Simulation summary

HSE06-D3(BJ)//r²SCAN+rVV10 with a ωB97M-V cluster correction run on α-cristobalite SiO2(101) with 4.9 single silanols per nm², etch step (*O)3Si(CH3) + Cl(g) → (*O)3Si(CH2•) + HCl(g) (Cl• taking H), 1.63 nm² cell (remark: not checked against measurements; the product is barely a minimum) finished: desorption energy of the gas-phase product = 0.26 eV
rev-vdW-DF2//r²SCAN+rVV10 run on clean (1-102) face of α-phase Al2O3, etch step *Al + *OH + HF(g) → *Al-F + H2O(g) (HF turning OH into H2O; once the site has reacted with 1 HF), simulation box with 1.22 nm² in-plane area (remark: not checked against measurements; a better way to the gas may need less) finished: desorption energy of the gas-phase product = 2.22 eV